Relaxed structures from a DFT study of interstitial H near the interface of orthorhombic HfO2(100) on amorphous SiO2

They can include metastable forms and reference structures, such as a clean host or a free molecule. Learned potentials proposed many of the starting structures, and made any amorphous part.

A periodic cell (HHf50O174Si37, charge -2, net moment 1 μB), relaxed in r2SCAN:
262
Lattice="11.2608 0 0 0.0512 11.2991 0 0 0 25.829" pbc="T T T"
O 9.65 7.965 0.046
O 11.17 10.214 0.033
O 2.881 5.986 0.129
O 6.736 1.005 0.178
O 9.295 1.889 0.244
O 4.932 7.594 0.224
O 0.362 6.775 0.309
O 7.252 8.796 0.257
O 4.858 4.105 0.367
O 2.461 10.903 0.382
Hf 9.094 4.09 0.888
Hf 2.395 1.844 0.953
Hf 1.099 4.977 0.985
Hf 3.554 9.29 1.11
Hf 11.234 8.573 1.205
Hf 5.881 2.771 1.343
Hf 4.607 5.807 1.287
Hf 6.834 10.587 1.317
Hf 10.441 0.639 1.431
Hf 8.18 7.323 1.481
O 8.805 10.757 1.735
O 4.217 1.598 1.771
O 10.901 3.626 1.778
O 6.543 6.16 1.828
O 1.858 8.401 1.866
O 0.965 1.097 2.441
O 7.658 3.308 2.381
O 2.017 3.386 2.428
O 5.245 10.05 2.382
O 8.983 5.473 2.464
O 3.131 5.562 2.603
O 9.88 7.932 2.588
O 6.454 0.994 2.734
O 4.151 7.854 2.685
O 11.017 10.206 2.672
O 0.68 6.119 2.934
O 7.43 8.879 2.877
O 5.256 4.063 2.963
O 3.001 10.672 3.011
O 9.777 1.64 3.106
Hf 4.585 0.513 3.593
Hf 0.244 2.865 3.607
Hf 7.105 5.163 3.591
Hf 2.385 7.286 3.603
Hf 9.243 9.715 3.698
Hf 7.915 1.839 3.997
Hf 3.406 4.064 3.982
Hf 10.189 6.314 4.008
Hf 5.643 8.562 3.973
Hf 1.266 10.866 3.979
O 3.456 1.964 4.421
O 10.283 4.229 4.511
O 5.815 6.482 4.53
O 1.275 8.769 4.495
O 8.103 11.116 4.535
O 0.513 1.313 5.002
O 7.304 3.57 5.012
O 9.529 8.132 5.046
O 5.045 10.325 4.989
O 2.732 5.829 5.095
O 1.656 3.562 5.207
O 8.435 5.839 5.24
O 10.692 10.37 5.242
O 6.155 1.339 5.3
O 3.978 8.035 5.307
O 6.994 8.874 5.606
O 4.554 4.204 5.702
O 0.16 6.528 5.704
O 2.459 11.064 5.719
O 9.138 2.042 5.752
Hf 0.076 8.619 6.232
Hf 2.32 1.822 6.254
Hf 9.044 4.09 6.277
Hf 4.613 6.271 6.257
Hf 6.834 10.908 6.257
Hf 10.335 0.664 6.585
Hf 1.356 5.138 6.634
Hf 8.099 7.498 6.592
Hf 3.625 9.635 6.602
Hf 5.884 2.95 6.662
H 6.459 4.778 6.823
O 1.878 8.521 7.129
O 4.117 1.75 7.169
O 10.88 3.974 7.159
O 8.665 10.833 7.15
O 6.294 6.791 7.319
O 0.848 1.162 7.565
O 9.885 7.952 7.639
O 5.393 10.194 7.574
O 3.159 5.649 7.687
O 7.756 3.314 7.809
O 8.677 5.704 7.781
O 11.033 10.196 7.787
O 6.51 1.144 7.945
O 1.978 3.397 7.912
O 4.144 8.032 7.944
O 0.742 6.228 8.343
O 7.572 8.698 8.353
O 3.07 10.803 8.361
O 9.781 1.674 8.468
O 5.216 3.856 8.491
Hf 6.843 5.174 8.743
Hf 4.728 0.645 8.902
Hf 0.174 2.88 8.912
Hf 2.46 7.403 8.883
Hf 9.242 9.772 8.85
Hf 1.236 10.81 9.12
Hf 10.128 6.413 9.152
Hf 5.719 8.597 9.191
Hf 7.902 1.924 9.348
Hf 3.381 4.027 9.348
O 5.633 6.514 9.715
O 1.209 8.758 9.665
O 10.248 4.335 9.796
O 3.508 1.943 9.975
O 8.261 11.212 9.993
O 0.671 1.236 10.076
O 5.196 10.398 10.137
O 9.556 8.176 10.219
O 2.698 5.822 10.26
O 7.232 3.733 10.402
O 8.368 5.979 10.357
O 10.693 10.38 10.35
O 6.143 1.444 10.59
O 1.578 3.546 10.604
O 3.859 8.161 10.595
O 11.24 6.557 10.988
O 6.927 8.872 10.975
O 4.573 4.264 11.085
O 2.282 10.814 11.121
O 9.084 2.215 11.161
Hf 8.976 4.287 11.443
Hf 4.446 6.371 11.445
Hf 0.102 8.656 11.411
Hf 2.171 1.558 11.483
Hf 6.687 10.894 11.604
Hf 9.896 0.412 11.661
Hf 1.207 5.274 11.824
Hf 8.194 7.535 11.81
Hf 5.888 3.044 12.065
O 6.361 6.309 12.171
O 1.764 8.208 12.324
Hf 3.321 9.434 12.274
O 10.798 3.992 12.474
O 0.262 1.48 12.58
O 8.405 11.009 12.581
O 2.974 5.799 12.825
O 9.861 8.157 12.872
O 10.945 10.305 12.92
O 3.454 1.044 12.958
O 8.764 5.783 12.961
O 5.131 10.355 13.017
O 6.079 1.256 13.09
O 1.889 3.276 13.227
O 7.456 3.771 13.214
O 4.603 7.687 13.208
Si 0.271 2.877 13.362
O 4.553 3.425 13.599
Si 6.092 7.18 13.581
O 7.282 8.222 13.558
Si 4.775 0.513 13.73
O 0.762 5.833 13.769
Si 10.298 9.264 13.991
Si 7.812 5.118 14.116
O 2.721 9.836 14.178
Si 3.153 3.499 14.349
Si 2.244 6.103 14.308
O 6.489 5.964 14.633
O 11.011 2.706 14.839
O 0.296 8.727 14.841
O 9.166 9.605 15.104
O 2.855 4.863 15.163
O 2.507 7.409 15.202
Si 1.879 8.907 15.167
O 4.755 0.664 15.37
O 2.833 2.336 15.448
O 8.719 4.951 15.451
O 0.389 0.3 15.939
Si 11.047 1.776 16.151
Si 4.081 1.814 16.323
O 9.489 7.346 16.424
O 5.027 3.142 16.51
O 9.494 1.573 16.561
Si 9.184 8.937 16.588
Si 9.399 5.756 16.686
O 1.804 9.516 16.698
O 10.801 5.023 17.048
Si 0.567 10.467 17.118
O 0.568 2.631 17.283
O 7.474 3.073 17.274
O 7.755 9.134 17.388
O 10.412 9.677 17.375
Si 6.012 3.569 17.712
O 3.661 1.382 17.841
Si 8.674 2.164 17.813
Si 11.063 3.803 18.095
O 6.065 5.143 18.125
O 8.606 5.547 18.067
O 0.822 0.022 18.468
O 8.043 0.934 18.635
O 9.707 3.085 18.669
Si 7.056 8.887 18.855
O 5.555 2.727 19.014
Si 7.318 5.785 18.971
O 5.443 9.029 19.144
Si 4.239 1.836 19.306
O 0.68 4.3 19.33
O 7.3 7.357 19.262
O 1.286 6.876 19.663
Si 8.412 0.07 19.944
O 7.772 9.916 19.875
Si 0.331 10.93 19.939
O 0.569 9.351 20.013
O 4.695 0.52 20.1
O 10.037 11.223 20.064
O 3.29 2.654 20.356
O 7.468 5.039 20.389
Si 1.166 5.417 20.361
O 3.086 8.705 20.403
Si 1.547 8.214 20.547
Si 4.694 8.762 20.584
O 2.636 5.086 20.909
O 0.992 0.455 21.111
O 7.934 0.887 21.224
O 5.086 4.34 21.171
O 5.21 7.413 21.314
Si 3.574 3.89 21.411
O 0.175 5.516 21.64
Si 4.679 0.167 21.687
Si 6.585 4.603 21.672
O 5.091 9.903 21.67
O 1.042 7.94 22.061
O 7.234 3.252 22.245
O 3.251 0.402 22.331
Si 7.22 1.657 22.415
Si 1.687 0.662 22.544
O 5.713 1.087 22.514
O 6.508 5.755 22.804
Si 0.443 6.618 22.815
Si 5.466 7.002 22.872
O 3.392 3.656 23.004
O 1.404 2.148 23.116
O 4.08 6.654 23.597
O 1.229 10.88 23.643
O 10.35 6.78 23.663
O 6.16 8.199 23.725
O 8.064 1.352 23.756
O 1.624 6.202 23.809
Si 2.521 2.846 24.123
Si 2.829 6.942 24.632
O 3.313 1.715 24.929
O 2.672 8.472 25.109
Si 5.869 8.635 25.246
Si 1.158 11.049 25.239
Si 7.894 1.861 25.264
Si 10.138 6.44 25.262
O 1.886 3.575 25.475
O 10.658 4.796 25.487
O 7.393 3.366 25.58
O 5.198 10.059 25.623
O 0.606 1.227 25.733
O 8.59 5.877 25.759

A periodic cell (HHf50O174Si37, net moment 1 μB), relaxed in r2SCAN:
262
Lattice="11.2608 0 0 0.0512 11.2991 0 0 0 25.829" pbc="T T T"
O 9.619 7.983 0.006
O 11.138 10.228 0.026
O 6.69 1.079 0.131
O 2.85 6.025 0.139
O 4.905 7.652 0.203
O 9.253 1.91 0.292
O 0.32 6.776 0.317
O 7.214 8.846 0.27
O 4.842 4.152 0.41
O 2.427 10.922 0.376
Hf 2.384 1.843 0.935
Hf 9.061 4.125 0.941
Hf 1.074 4.975 0.964
Hf 3.524 9.293 1.069
Hf 11.213 8.582 1.191
Hf 5.854 2.788 1.331
Hf 4.577 5.887 1.274
Hf 6.786 10.69 1.251
Hf 10.405 0.618 1.423
Hf 8.183 7.383 1.407
O 8.74 10.698 1.743
O 4.208 1.589 1.769
O 10.855 3.686 1.824
O 6.514 6.215 1.866
O 1.824 8.424 1.867
O 0.926 1.099 2.436
O 7.644 3.32 2.41
O 2.003 3.381 2.432
O 5.297 10.04 2.387
O 8.838 5.585 2.547
O 3.156 5.555 2.622
O 4.11 7.869 2.627
O 9.862 7.911 2.567
O 6.452 1.01 2.717
O 10.985 10.203 2.664
O 0.677 6.11 2.948
O 5.255 3.98 3.012
O 7.46 8.629 3.001
O 3.007 10.687 3.006
O 9.746 1.618 3.104
Hf 4.585 0.507 3.588
Hf 0.248 2.838 3.594
Hf 6.992 5.087 3.581
Hf 2.344 7.299 3.584
Hf 9.234 9.667 3.694
Hf 5.608 8.534 3.942
Hf 7.907 1.817 4.022
Hf 3.408 4.048 3.991
Hf 1.255 10.863 3.961
Hf 10.218 6.237 4.08
O 3.469 1.957 4.449
O 10.248 4.205 4.484
O 5.682 6.467 4.458
O 1.253 8.809 4.471
O 8.052 11.053 4.517
O 0.501 1.299 5.014
O 5.043 10.305 5.006
O 7.229 3.561 5.056
O 2.74 5.79 5.077
O 8.199 5.849 5.148
O 9.544 8.086 5.07
O 1.644 3.549 5.204
O 3.846 8.087 5.208
O 10.658 10.359 5.235
O 6.138 1.281 5.306
O 9.122 2.027 5.744
O 4.626 4.231 5.731
O 0.333 6.607 5.669
O 6.908 8.76 5.678
O 2.447 11.056 5.718
Hf 9.071 4.133 6.249
Hf 4.402 6.359 6.196
Hf 0.121 8.634 6.23
Hf 6.826 10.831 6.248
Hf 2.288 1.81 6.26
H 6.727 5.592 6.265
Hf 10.313 0.645 6.585
Hf 5.824 2.852 6.648
Hf 1.316 5.115 6.644
Hf 8.203 7.455 6.569
Hf 3.642 9.668 6.594
O 6.356 6.097 7.013
O 1.934 8.546 7.14
O 8.638 10.763 7.148
O 4.105 1.708 7.18
O 10.893 3.96 7.179
O 0.829 1.139 7.579
O 9.932 7.939 7.637
O 5.403 10.197 7.645
O 7.601 3.445 7.72
O 3.107 5.641 7.661
O 8.67 5.719 7.835
O 4.292 7.915 7.79
O 11.004 10.19 7.797
O 6.506 1.148 7.946
O 1.99 3.365 7.912
O 0.758 6.234 8.347
O 7.515 8.501 8.306
O 9.738 1.72 8.425
O 5.228 3.911 8.433
O 3.077 10.77 8.375
Hf 2.504 7.404 8.849
Hf 4.731 0.639 8.941
Hf 0.182 2.866 8.924
Hf 9.207 9.705 8.854
Hf 6.936 5.136 8.965
Hf 1.222 10.787 9.123
Hf 10.166 6.39 9.162
Hf 7.906 1.906 9.319
Hf 3.408 4.008 9.326
Hf 5.692 8.673 9.254
O 5.686 6.56 9.611
O 1.211 8.725 9.638
O 10.254 4.317 9.807
O 8.225 11.2 9.926
O 3.514 1.945 9.973
O 0.624 1.212 10.097
O 2.723 5.809 10.226
O 9.56 8.13 10.209
O 5.131 10.422 10.238
O 10.668 10.334 10.333
O 7.275 3.684 10.412
O 8.381 5.935 10.398
O 3.878 8.156 10.472
O 6.154 1.441 10.598
O 1.591 3.527 10.604
O 6.97 8.903 10.931
O 4.644 4.287 11.037
O 11.256 6.532 11.002
O 2.253 10.807 11.1
O 9.109 2.187 11.151
Hf 4.446 6.375 11.398
Hf 0.138 8.629 11.411
Hf 2.17 1.544 11.491
Hf 9.024 4.248 11.493
Hf 6.717 10.915 11.636
Hf 9.968 0.404 11.657
Hf 1.242 5.256 11.826
Hf 8.218 7.533 11.818
Hf 5.892 3.027 12.097
O 6.363 6.337 12.114
O 1.837 8.194 12.26
Hf 3.356 9.471 12.263
O 10.826 3.979 12.496
O 0.294 1.472 12.605
O 8.454 11.011 12.55
O 3.029 5.784 12.8
O 3.488 1 12.921
O 9.881 8.153 12.86
O 10.99 10.281 12.905
O 8.764 5.784 12.971
O 6.103 1.247 13.109
O 4.607 7.723 13.112
O 5.181 10.341 13.051
O 1.908 3.271 13.234
O 7.458 3.779 13.206
Si 0.296 2.867 13.398
Si 6.085 7.201 13.531
O 7.278 8.241 13.519
O 4.548 3.404 13.573
O 0.817 5.841 13.749
Si 4.796 0.497 13.751
Si 10.332 9.252 13.991
Si 7.798 5.131 14.124
O 2.727 9.85 14.131
Si 2.299 6.109 14.29
Si 3.167 3.493 14.364
O 6.453 5.98 14.579
O 0.339 8.688 14.804
O 11.009 2.695 14.858
Si 1.913 8.908 15.143
O 9.202 9.599 15.097
O 2.897 4.871 15.153
O 2.581 7.426 15.155
O 4.756 0.664 15.379
O 2.839 2.326 15.444
O 8.677 4.969 15.464
O 0.394 0.293 15.943
Si 11.036 1.76 16.176
Si 4.085 1.816 16.339
O 9.494 7.346 16.408
O 5.021 3.153 16.497
O 9.482 1.554 16.575
Si 9.206 8.938 16.593
Si 9.391 5.761 16.696
O 1.841 9.518 16.663
O 10.787 5.004 17.023
Si 0.603 10.456 17.116
O 0.559 2.617 17.301
O 7.465 3.089 17.25
O 7.781 9.152 17.392
O 10.454 9.655 17.365
Si 6.008 3.593 17.701
Si 8.65 2.172 17.811
O 3.664 1.389 17.851
Si 11.047 3.801 18.094
O 6.071 5.169 18.102
O 8.614 5.568 18.084
O 0.939 11.284 18.469
O 7.984 0.966 18.642
O 9.686 3.092 18.665
Si 7.063 8.913 18.857
O 5.541 2.767 19.008
Si 7.311 5.809 18.97
O 5.448 9.066 19.144
Si 4.239 1.861 19.314
O 0.666 4.315 19.319
O 7.29 7.38 19.259
O 1.257 6.898 19.658
Si 8.412 0.099 19.932
O 7.787 9.937 19.88
Si 0.332 10.944 19.929
O 10.045 11.293 19.974
O 4.713 0.558 20.117
O 0.519 9.363 20.067
Si 1.146 5.434 20.347
O 3.275 2.673 20.356
O 7.447 5.063 20.389
O 3.065 8.73 20.376
Si 1.531 8.23 20.547
Si 4.675 8.789 20.568
O 2.614 5.11 20.907
O 0.983 0.476 21.105
O 7.971 0.9 21.239
O 5.064 4.366 21.17
O 5.181 7.434 21.304
Si 3.553 3.914 21.402
O 0.154 5.519 21.63
Si 4.68 0.187 21.698
Si 6.564 4.625 21.666
O 5.056 9.916 21.674
O 1.064 7.93 22.074
O 7.209 3.271 22.241
O 3.251 0.446 22.344
Si 7.228 1.676 22.406
Si 1.68 0.681 22.533
O 5.737 1.073 22.537
O 6.478 5.775 22.807
Si 0.429 6.614 22.801
Si 5.443 7.026 22.855
O 3.371 3.683 23.003
O 1.386 2.157 23.13
O 4.056 6.697 23.601
O 1.217 10.896 23.635
O 10.331 6.77 23.655
O 6.152 8.222 23.715
O 8.086 1.411 23.757
O 1.588 6.194 23.828
Si 2.507 2.866 24.111
Si 2.793 6.959 24.618
O 3.309 1.749 24.939
O 2.623 8.487 25.118
Si 7.889 1.926 25.249
Si 10.123 6.436 25.244
Si 5.847 8.684 25.217
Si 1.124 11.067 25.224
O 1.864 3.585 25.477
O 10.619 4.79 25.497
O 7.393 3.425 25.602
O 5.176 10.11 25.6
O 0.569 1.239 25.742
O 8.573 5.893 25.787

A periodic cell (HHf50O174Si37, net moment 1 μB), relaxed in r2SCAN:
262
Lattice="11.2608 0 0 0.0512 11.2991 0 0 0 25.829" pbc="T T T"
O 9.651 7.969 0.045
O 11.172 10.225 0.046
O 6.739 0.988 0.177
O 9.294 1.861 0.232
O 2.873 5.984 0.169
O 4.94 7.585 0.226
O 0.342 6.759 0.328
O 7.253 8.785 0.266
O 4.84 4.071 0.38
O 2.465 10.894 0.393
Hf 9.12 4.062 0.822
Hf 2.406 1.854 0.94
Hf 1.084 4.947 0.933
Hf 3.555 9.265 1.064
Hf 11.24 8.573 1.196
Hf 5.888 2.74 1.33
Hf 4.624 5.79 1.266
Hf 6.842 10.581 1.302
Hf 10.451 0.637 1.434
Hf 8.195 7.307 1.46
O 4.22 1.583 1.782
O 10.913 3.578 1.75
O 6.566 6.113 1.802
O 8.805 10.741 1.756
O 1.862 8.399 1.88
O 7.708 3.274 2.365
O 2.048 3.416 2.428
O 9.041 5.44 2.411
O 5.258 10.084 2.395
O 0.976 1.103 2.46
O 9.89 7.925 2.591
O 6.465 1 2.742
O 3.251 5.586 2.688
O 4.176 7.882 2.679
O 11.027 10.2 2.676
O 0.718 6.097 2.949
O 7.429 8.829 2.903
O 5.306 3.997 2.98
O 9.782 1.613 3.132
O 3.009 10.684 3.062
Hf 7.198 5.041 3.471
Hf 4.581 0.539 3.59
Hf 0.27 2.863 3.589
Hf 2.398 7.297 3.589
Hf 9.25 9.703 3.688
Hf 5.618 8.652 3.942
Hf 7.923 1.807 4.007
Hf 3.446 4.071 4.014
Hf 10.208 6.305 3.985
Hf 1.263 10.864 3.984
O 3.488 1.986 4.471
O 10.283 4.212 4.5
O 5.856 6.469 4.47
O 1.264 8.759 4.512
O 8.074 11.07 4.552
O 0.51 1.32 5.024
O 7.271 3.571 5.023
O 5.04 10.347 5.02
O 2.719 5.837 5.137
O 9.51 8.124 5.068
O 1.671 3.566 5.209
O 8.43 5.814 5.196
O 10.68 10.365 5.25
O 6.151 1.307 5.32
H 6.433 6.378 5.256
O 3.967 8.053 5.271
O 4.638 4.28 5.736
O 0.127 6.525 5.718
O 6.913 8.781 5.66
O 2.446 11.065 5.746
O 9.108 2.027 5.77
Hf 0.076 8.621 6.241
Hf 2.286 1.827 6.27
Hf 9.053 4.078 6.259
Hf 6.826 10.867 6.272
Hf 4.428 6.339 6.362
Hf 10.323 0.649 6.595
Hf 5.83 2.89 6.63
Hf 1.302 5.129 6.637
Hf 8.142 7.457 6.605
Hf 3.623 9.655 6.606
O 6.376 6.246 7.021
O 1.906 8.513 7.131
O 4.106 1.754 7.188
O 10.876 3.962 7.158
O 8.637 10.791 7.166
O 0.825 1.154 7.591
O 5.387 10.202 7.639
O 7.593 3.45 7.692
O 3.088 5.648 7.712
O 9.888 7.959 7.656
O 8.728 5.701 7.81
O 10.999 10.197 7.804
O 6.496 1.164 7.947
O 1.97 3.39 7.914
O 4.231 7.947 7.874
O 7.5 8.543 8.33
O 9.728 1.747 8.43
O 5.219 3.982 8.405
O 0.739 6.244 8.353
O 3.063 10.78 8.38
Hf 4.717 0.656 8.934
Hf 0.173 2.89 8.932
Hf 6.912 5.218 8.871
Hf 2.459 7.424 8.894
Hf 9.196 9.733 8.871
Hf 1.211 10.816 9.135
Hf 10.152 6.421 9.181
Hf 7.889 1.937 9.324
Hf 3.398 4.03 9.341
Hf 5.673 8.688 9.28
O 1.182 8.756 9.649
O 5.664 6.585 9.656
O 10.255 4.344 9.811
O 8.214 11.228 9.944
O 3.501 1.961 9.971
O 0.615 1.242 10.1
O 2.705 5.828 10.249
O 9.547 8.166 10.23
O 5.122 10.447 10.236
O 10.655 10.371 10.343
O 7.257 3.728 10.368
O 8.36 5.974 10.374
O 3.857 8.182 10.525
O 6.139 1.471 10.591
O 1.58 3.547 10.605
O 4.618 4.299 11.04
O 11.247 6.562 11.012
O 6.949 8.925 10.954
O 9.08 2.214 11.15
O 2.235 10.827 11.109
Hf 4.434 6.394 11.425
Hf 0.114 8.663 11.431
Hf 2.156 1.567 11.498
Hf 8.993 4.278 11.47
Hf 6.701 10.941 11.638
Hf 9.938 0.43 11.668
Hf 1.218 5.273 11.838
Hf 8.199 7.552 11.829
Hf 5.883 3.053 12.082
O 6.351 6.345 12.137
O 1.809 8.222 12.28
Hf 3.336 9.491 12.283
O 10.802 3.994 12.494
O 0.274 1.49 12.603
O 8.431 11.037 12.568
O 3.002 5.8 12.812
O 3.467 1.005 12.927
O 9.866 8.168 12.873
O 10.961 10.303 12.918
O 8.755 5.798 12.96
O 6.082 1.269 13.096
O 5.17 10.355 13.051
O 1.893 3.283 13.229
O 7.452 3.793 13.193
O 4.596 7.725 13.15
Si 0.277 2.885 13.396
O 7.269 8.247 13.537
O 4.535 3.418 13.566
Si 6.077 7.206 13.557
Si 4.784 0.513 13.749
O 0.794 5.845 13.766
Si 10.315 9.267 14.006
Si 7.801 5.137 14.121
O 2.721 9.858 14.157
Si 2.277 6.114 14.305
Si 3.155 3.501 14.36
O 6.462 5.983 14.598
O 0.327 8.708 14.814
O 11.017 2.704 14.865
O 9.185 9.602 15.113
O 2.882 4.873 15.158
O 2.558 7.428 15.172
Si 1.9 8.914 15.161
O 4.753 0.674 15.375
O 2.832 2.33 15.437
O 8.696 4.961 15.449
O 0.394 0.29 15.951
Si 11.041 1.76 16.176
Si 4.075 1.82 16.335
O 9.508 7.335 16.404
O 5.011 3.155 16.503
O 9.484 1.557 16.56
Si 9.202 8.923 16.601
Si 9.4 5.751 16.69
O 1.829 9.514 16.684
O 10.792 4.994 17.032
Si 0.591 10.455 17.128
O 7.461 3.073 17.247
O 0.561 2.61 17.308
O 7.775 9.111 17.398
O 10.442 9.652 17.375
Si 6.007 3.575 17.707
O 3.651 1.38 17.841
Si 8.651 2.158 17.803
Si 11.046 3.789 18.104
O 6.069 5.146 18.124
O 8.608 5.555 18.068
O 0.919 11.281 18.483
O 8.002 0.933 18.619
O 9.682 3.078 18.663
Si 7.064 8.876 18.865
O 5.547 2.727 19.003
Si 7.321 5.782 18.979
O 5.449 9.017 19.14
Si 4.238 1.83 19.305
O 0.658 4.297 19.336
O 7.305 7.349 19.29
O 1.272 6.874 19.665
Si 8.405 0.074 19.923
O 7.776 9.915 19.878
Si 0.323 10.917 19.942
O 10.035 11.251 19.999
O 4.699 0.514 20.094
O 0.528 9.336 20.063
O 3.285 2.643 20.355
O 7.473 5.018 20.388
Si 1.159 5.412 20.359
O 3.076 8.717 20.367
Si 1.547 8.21 20.546
Si 4.683 8.755 20.569
O 2.63 5.08 20.906
O 0.968 0.446 21.122
O 7.948 0.893 21.21
O 5.086 4.335 21.161
O 5.169 7.399 21.315
Si 3.574 3.885 21.396
O 0.179 5.508 21.65
Si 4.679 0.152 21.678
Si 6.585 4.591 21.666
O 5.081 9.887 21.664
O 1.107 7.915 22.081
O 3.251 0.393 22.328
O 7.223 3.243 22.262
Si 7.218 1.645 22.398
Si 1.687 0.646 22.538
O 5.717 1.064 22.511
O 6.5 5.747 22.798
Si 0.463 6.608 22.814
Si 5.456 6.987 22.861
O 3.401 3.648 22.996
O 1.408 2.128 23.128
O 4.084 6.634 23.626
O 8.062 1.327 23.745
O 10.367 6.8 23.659
O 6.159 8.185 23.719
O 1.239 10.869 23.653
O 1.613 6.173 23.846
Si 2.537 2.831 24.102
Si 2.827 6.916 24.64
O 3.328 1.715 24.939
O 2.667 8.448 25.13
Si 7.894 1.837 25.242
Si 10.139 6.446 25.241
Si 5.88 8.62 25.233
Si 1.164 11.051 25.24
O 10.666 4.782 25.449
O 1.895 3.568 25.458
O 7.394 3.343 25.575
O 5.206 10.043 25.628
O 8.601 5.871 25.733
O 0.619 1.227 25.751
